First-principles data

La–Pb pair (neutral atoms, isolated), collision: head-on, energy: CM frame, electronic state: lowest found; scalar-relativistic LDA (remark: not checked against measurements); classical turning point at 300 eV 1.051 Å; classical turning point at 1000 eV 0.789 Å; classical turning point at 3000 eV 0.581 Å